Calculated properties

C6H2KN3O7 [P21/m] by r2SCAN+rVV10 -> electrons per atom (filled shells, K 3p) 6.0, band centre from the valence band top (filled shells, K 3p) -11.42 eV, electrons per atom (filled shells, C 2p) 2.4, band centre from the valence band top (filled shells, C 2p) -5.20 eV, electrons per atom (filled shells, O 2p) 4.4, band centre from the valence band top (filled shells, O 2p) -3.55 eV
L12 Pt₃Sn [Pm3̄m] by r²SCAN -> electrons per atom (filled shells, Pt 5d) 9.1, band centre from the Fermi level (filled shells, Pt 5d) -3.51 eV, electrons per atom (filled shells, Sn 5s) 1.4, band centre from the Fermi level (filled shells, Sn 5s) -8.35 eV, electrons per atom (filled shells, Sn 5p) 2.5, band centre from the Fermi level (filled shells, Sn 5p) -5.53 eV
AsBiCuO₅ [P1̄] by r2SCAN+U -> electrons per atom (filled shells, As 4s) 0.5, band centre from the valence band top (filled shells, As 4s) -8.69 eV, electrons per atom (filled shells, As 4p) 1.2, band centre from the valence band top (filled shells, As 4p) -4.90 eV, electrons per atom (filled shells, O 2p) 5.0, band centre from the valence band top (filled shells, O 2p) -2.71 eV
AcTc2O8I [P-3m1] by r²SCAN -> electrons per atom (filled shells, Ac 6d) 1.1, band centre from the valence band top (filled shells, Ac 6d) -3.84 eV, electrons per atom (filled shells, Ac 5f) 0.4, band centre from the valence band top (filled shells, Ac 5f) -3.13 eV, electrons per atom (filled shells, Tc 4d) 4.2, band centre from the valence band top (filled shells, Tc 4d) -5.90 eV
CrNiAs (chromium nickel arsenide) [P6̄2m] by r²SCAN -> electrons per atom (filled shells, Cr 3d) 5.1, band centre from the Fermi level (filled shells, Cr 3d) -2.08 eV, electrons per atom (filled shells, Ni 3d) 8.9, band centre from the Fermi level (filled shells, Ni 3d) -2.11 eV, electrons per atom (filled shells, As 4s) 1.6, band centre from the Fermi level (filled shells, As 4s) -12.58 eV
Ra-Hg compound RaHg₄ [I4/mmm] by r²SCAN -> electrons per atom (filled shells, Hg 5d) 10, band centre from the Fermi level (filled shells, Hg 5d) -7.42 eV
Nb-Mn-Fe compound Nb₃MnFe₈ [R3m] by r²SCAN -> electrons per atom (filled shells, Nb 4d) 4.4, band centre from the Fermi level (filled shells, Nb 4d) -2.50 eV, electrons per atom (filled shells, Mn 3d) 5.6, band centre from the Fermi level (filled shells, Mn 3d) -2.51 eV, electrons per atom (filled shells, Fe 3d) 6.7, band centre from the Fermi level (filled shells, Fe 3d) -2.61 eV
Hf-Pd-Bi compound Hf₃Pd₄Bi₄ [I4̄2m] by r²SCAN -> electrons per atom (filled shells, Bi 6p) 3.6, band centre from the valence band top (filled shells, Bi 6p) -2.92 eV
Nb₂IrTe₆ (niobium iridium telluride) [C2/m] by r2SCAN+rVV10 -> electrons per atom (filled shells, Ir 5d) 8.1, band centre from the Fermi level (filled shells, Ir 5d) -2.76 eV, electrons per atom (filled shells, Nb 4d) 4.3, band centre from the Fermi level (filled shells, Nb 4d) -2.12 eV, electrons per atom (filled shells, Te 5s) 1.8, band centre from the Fermi level (filled shells, Te 5s) -11.31 eV
C10H6N4O5Zn [P-1] by r2SCAN+rVV10 -> electrons per atom (filled shells, N 2p) 3.3, band centre from the valence band top (filled shells, N 2p) -5.48 eV, electrons per atom (filled shells, H 1s) 0.5, band centre from the valence band top (filled shells, H 1s) -7.65 eV
C₁₈H₁₄N₂ [C2/c] by r2SCAN+rVV10 -> electrons per atom (filled shells, C 2p) 2.8, band centre from the valence band top (filled shells, C 2p) -4.81 eV, electrons per atom (filled shells, H 1s) 0.7, band centre from the valence band top (filled shells, H 1s) -5.82 eV, electrons per atom (filled shells, N 2p) 3.5, band centre from the valence band top (filled shells, N 2p) -3.50 eV
K₂CdCrCl₆ (potassium cadmium chromium chloride) [P2₁/c] by r2SCAN+U+rVV10 -> electrons per atom (filled shells, K 3p) 6.0, band centre from the valence band top (filled shells, K 3p) -13.36 eV, electrons per atom (filled shells, Cd 4d) 10, band centre from the valence band top (filled shells, Cd 4d) -8.88 eV, electrons per atom (filled shells, Cr 3d) 4.6, band centre from the valence band top (filled shells, Cr 3d) -2.17 eV